DFT results

formula	space group	case	theory	remark	result
AgAlSe2	P42/m	(101) surface, 12.9 Å film	HSE06	-	electron affinity 3.07 eV
K2PtAs2	Cmcm	-	r2SCAN	-	calculated band gap 0.49 eV
Al3Ga5AsSb7	#25	neutral gallium vacancy (site 2 of 3), pure-element reservoirs, 32-atom supercell	PBEsol	doubtful	defect formation energy 1.82 eV
InNi4U	#216	substitutional cadmium on the indium site, 1 in every 4 substituted	OFR2	doubtful: it includes the strain energy of another functional's geometry	substitution energy 0.22 eV
Ni4W3NbGe4	#6	-	rMS-RPBEl	doubtful: it includes the strain energy of another functional's geometry	energy of formation -0.21 eV/atom
(010)-oriented Ru2BaGe2 surface	#70	t_film = 10.5 Å	r2SCAN	-	density of states within about 0.2 eV of the Fermi level 0.593 states/eV per atom
AuPd7	#225	substitutional platinum on the palladium site (next to 2 Au and 10 Pd), 1 in every 28 substituted	LDA	doubtful: it includes the strain energy of another functional's geometry	substitution energy -0.03 eV
hexagonal vanadium diboride	-	substitutional chlorine on the boron site, 1 in every 16 substituted	HSE06	-	substitution energy 9.35 eV
(11-20)-oriented VCrTlI6 surface	#149	t_film = 10.6 Å	HISS	doubtful: it includes the strain energy of another functional's geometry	surface energy 0.21 J/m2
(001)-oriented MgCa2S3 surface	#71	t_film = 11.6 Å	r2SCAN+D3(BJ)	-	ionization energy 4.43 eV
Y2Pt4ZnGa3	C222	In substituting for Ga (8-fold site), 1 in 9	PBEsol	-	substitution energy 0.43 eV
(100)-oriented GaIn4P5 surface	#82	t_film = 18.3 Å	r2SCAN+D3(BJ)-ATM	-	electron affinity 3.42 eV
fergusonite YNbO4	C2/c	In substituting for Nb, 1 in 4	r2SCAN+rVV10	doubtful: it includes the strain energy of another functional's geometry	substitution energy 8.90 eV
Zn2HgSSe2	#44	-	Stillinger-Weber (force field)	-	shear modulus (Hill average) 26.45 GPa; Young's modulus (Hill average) 70.09 GPa; Poisson's ratio (Hill average) 0.325; longitudinal speed of sound in a polycrystal 4.081 km/s; transverse speed of sound in a polycrystal 2.077 km/s; elastic Debye temperature 241.8 K
titanium aluminum carbide 312 (Ti3AlC2)	#194	substitutional antimony on the titanium site (3-fold site), 1 in every 24 substituted	PBEsol	-	substitution energy 4.42 eV
(11-20)-oriented CuSiAsS surface	#160	t_film = 9.4 Å	HSE06	-	electron affinity 4.71 eV
FeRb3O3	#12	substitutional fluorine on the oxygen site (5-fold site), 1 in every 12 substituted	HSE06	-	substitution energy -1.17 eV
(110)-oriented Al3NiRh2 surface	#123	t_film = 8.4 Å	PET-MAD-S 1.6 (machine-learned potential)	-	surface energy 1.90 J/m2
(001)-oriented InSc2N3 surface	#59	t_film = 9.6 Å	HSE06	-	ionization energy 4.79 eV
KTlS	#62	-	r2SCAN	-	volume 30.5 Å³/atom
Au3Pd	#25	neutral palladium vacancy, 32-atom supercell	PBEsol	-	density of states within about 0.4 eV of the Fermi level 0.373 states/eV per atom
(10-10)-oriented In6Ag3Sr2 surface	#189	t_film = 21.9 Å	r2SCAN	-	mean distance to the nearest neighbour 2.880 Å; distance between the film's outermost nuclei 19.68 Å; shortest distance between two atoms 2.660 Å
(110)-oriented Cd2Sr surface	#74	t_film = 8.5 Å	SOGGA	-	calculated band gap 0.00 eV
RhTa4	-	slab cut parallel to the (110) plane, around 10 Å thick, {310} surface in the parent cubic setting	PBEsol	-	work function 4.13 eV